Simulation summary

| Formula | Symmetry | System | Functional | Remark | Calculated energy band gap [eV] | experiment |
|---|---|---|---|---|---|---|
| WO3 | Pm-3m | - | GW (G₀W₀@LDA) | - | 1.21 | WO3 (P21/c): band gap 2.7 eV (n-type) |
| trigonal indium gallium aluminum antimonide In3Ga2AlSb6 | P3m1, no. 156 | 25% unlike-species pairs, P3m1 ordering | HSEsol | doubtful: the step to a band edge, which was taken from another method's bands, may not hold here | 0.23 | - |